DFT results

PBEsol run on BaCa3Se4 in P4/mmm, no. 123, (110) slab, 15.3 Å thick layer finished: surface energy = 0.3 J/m²